crystal & case & method & result \\
\hline
the gas-phase protolysis TaI5 + CH3CH2OH → Ta(CH3CH2O)I4 + HI & - & ωB97X-D3(BJ) & d(Ta–O) of the new bond in the first product 1.83 angstrom; Mayer bond order (MBO) of the newly formed Ta–O bond in the first product 1.29; charge on Ta in the first product from Hirshfeld population analysis 0.44 e; length of the new hydrogen–iodine bond in the second reaction product 1.61 angstrom; second-product Mayer bond order for the newly created H–I bond 0.99 \\
transition state 1 of the TaO(OH)2-OTaO(OH)2 + HF2⁻ reaction in water (Ta–O scission, cluster model of Ta2O5) & 2 further explicit waters, etchant at 1 mol/L, a path on which the metal first binds the new group; at this point: Ta-F forms and H transfer & B3LYP-D4/C-PCM & distance between the central Ta and the leaving O 1.892 angstrom; imag. freq. (abs. value) 203 cm⁻¹; r(Ta–F, forming) 2.655 angstrom; angle θ between the incipient bond and the bond to the leaving group (LG) 79 degrees \\